First-principles data

HSE06-D3(BJ)//r2SCAN+rVV10 run on amorphous SiO2 with an OH coverage of 4.1 nm⁻², etch step (*O)SiF3 + HF(g) → *OH + SiF4(g) (HF breaking the last Si-O back bond; once the site has reacted with 2 HF), four-coordinate silicon site, initial bond distances 1.56, 1.57 and 1.57 Å to fluorine and 1.60 Å to oxygen, 1.45 nm² cell (remark: not checked against measurements; one patch of a glass that a learned potential made; one site of one small amorphous model; the surface is metastable, as it has a lower form) finished: adsorption energy before reaction (negative if bound) = -0.51 eV, reaction energy at infinite separation of both reactants and products = 0.03 eV, ΔE (separated reactants → separated products, best site) = -0.16 eV, reaction energy to the adsorbed products, referenced to the separated reactants, excluding desorption = -0.35 eV